{"formula": "NiCuAl4", "sg": "P4/mmm, No. 123", "case": "He(i)", "xc": "r²SCAN", "binding energy for single-He insertion [eV]": -1.55, "lattice volume expansion due to a single helium interstitial [Å³]": 5.0, "change in total magnetic moment of the cell on adding one He atom [μ_B]": 0.00}